Task: estimate the r²SCAN on HSE06 geometries result for the Mn_Ga–Al_Ga complex in wurtzite GaN in No. 186 (charge 0, spin 2, about Cs symmetry, nucleus: Mn with 4 N at 1.95 to 2.02 Å, part of the defect and with the most spin) (remark: transition-metal guests' couplings missed their lab check; the orbital term is left out, and may be large).
Answer: ⁵⁵Mn isotropic hyperfine coupling constant -71.4 MHz and ⁵⁵Mn anisotropic hyperfine coupling b (A∥ = a + 2b) 18.7 MHz